Computed values

Ti₃C₂ MXene [#194] was studied in DFT-r2SCAN, where its average Bader volume of Ti equals 11.7 Å³ and its average Bader volume of C equals 13.3 Å³.
Within DFT-r2SCAN, ZnCuSe₂ [#31] is found to have a minimum Cu–Se interatomic distance of 2.36 Å and a minimum Zn–Se interatomic distance of 2.44 Å.
Within DFT-r2SCAN, PtPd₄Sc [#65] is found to have an ε″ (interband, 0.5 eV) of 61, an ε″ (interband, 0.75 eV) of 51, an ε″ (interband, 1 eV) of 43, an ε″ (interband, 1.25 eV) of 37, an ε″ (interband, 1.5 eV) of 31 and an ε″ (interband, 2 eV) of 20.
Within DFT-r2SCAN, In₂AuPdBa [#129] is found to have a DOS at E_F of 0.44 per eV per atom.
La₂RaH₈ [#71] was studied in DFT-HSE06, where its calculated E_g^dir equals 2.93 eV, its calculated band gap in the presence of spin-orbit coupling equals 2.47 eV and its calculated minimum direct band gap with spin-orbit coupling equals 2.93 eV.
Within DFT-r2SCAN, Cr₄LaSe₈ [#166] is found to have a shear elastic modulus of 23.5 GPa, an elastic modulus (E) of 60.8 GPa, a Poisson's ratio σ of 0.29, a ρ of 5.10 g/cc, a bulk modulus of elasticity of 46.8 GPa and a universal anisotropy index (5G_V/G_R + K_V/K_R − 6) of 0.96.
Cu2NpO4 [C2/m] was studied in DFT-HSE06, where its calculated band gap E_g equals 0.0 eV.
L12 Co₃V was studied in DFT-r2SCAN, where its reflectance at 450 nm equals 67 %, its reflectance at 550 nm equals 66 %, its reflectance at 633 nm equals 67 % and its reflectance at 650 nm equals 67 %.